Computed values

Compound & Functional & Remark & Cahill-Pohl minimum thermal conductivity at 300 K [W/(m K)] & Cahill-Pohl minimum thermal conductivity at high temperature [W/(m K)] & Longitudinal speed of sound [km/s] & Transverse speed of sound [km/s] \\
\hline
amorphous La$_{0.62}$Hf$_{0.38}$O$_{0.935}$N$_{0.503}$ & r2SCAN+rVV10 & a learned potential made the glass & 0.69 & 0.74 & 4.24 & 2.20 \\
amorphous Ge35Sb26Se39 & r2SCAN+rVV10 & a learned potential made the glass; its conductivities tend to be high & 0.35 & 0.36 & 2.81 & 1.58 \\